Calculations on ZrSeS (P3m1) with HSE06+D3 yield a magnetization M of 0.00 μB per atom.

With r2SCAN meta-GGA, we obtain for Rb2SiTe4Zn (C2) a magnetization M of 0.00 μB per atom.

With r2SCAN+rVV10, we obtain for Sr2ZnWO6 (Fm-3m) a magnetization M of 0.00 μB per atom.

Calculations on PtSeSn (R3) with r2SCAN meta-GGA yield a magnetization M of 0.00 μB per atom.

With r2SCAN meta-GGA, we obtain for LiAgO (Cmme) a magnetization M of 0.00 μB per atom.

Calculations on Ag2ISr2 (R-3m) with r2SCAN+rVV10 yield a magnetization M of 0.00 μB per atom.

With r2SCAN meta-GGA, we obtain for CuLiS (P4/nmm) a magnetization M of 0.00 μB per atom.

Calculations on Sr2MgH6 (P-3m1) with r2SCAN meta-GGA yield a magnetization M of 0.00 μB per atom.